Computed values

Task: estimate the r2SCAN on r2SCAN+rVV10 geometries result for a free-standing (111) film of 5 cation layers cut from polar orthorhombic (Pca21) HfO2 (polar axis c, with 2 × (O replaced by 2 F) on each face per 45 Å² cell) (remark: not checked against measurements).
Answer: total energy of the corresponding bulk phase relative to the bulk m-phase (P21/c) 61.7 meV per cation

Q: What does r2SCAN on r2SCAN+rVV10 geometries give for a Pca2_1 ZrO2 (111) slab in vacuum (5 cation layers) (polar axis c, with 1 × (O²⁻ added on the positive face and O²⁻ taken off on the negative face) per 46 Å² cell) (remark: not checked against measurements)?
A: The total energy of the corresponding bulk phase relative to the bulk m-phase (P21/c) is 50.0 meV per cation and the vacuum level on the side the polarization points toward minus that on the opposite side is 0.19 eV.

Q: What does LDA on r2SCAN+rVV10 geometries give for a free-standing (001) film of 2 cation layers cut from polar orthorhombic (Pca21) Hf0.5Zr0.5O2 (polar axis c, Hf and Zr in alternate planes, with 2 H2O taken up on each face per 26 Å² cell) (remark: not checked against measurements)?
A: The total energy of the corresponding bulk phase relative to the bulk m-phase (P21/c) is 43.9 meV per cation.